{"formula": "Bi3NbO7", "sg": "P-1", "xc": "DFT-r2SCAN", "r2SCAN electronic dielectric constant": 5.21}
{"formula": "GaAl2N3", "sg": "Cmc21, orthorhombic", "xc": "DFT-r2SCAN", "r2SCAN electronic dielectric constant": 4.57}